Calculations on the hexagonal TaS<sub>2</sub> (0001)/cubic ScF<sub>3</sub> (110) interface with r2SCAN+rVV10 (remark: this method failed a lab check: work of separation) yield a work of separation of 0.132 J/m².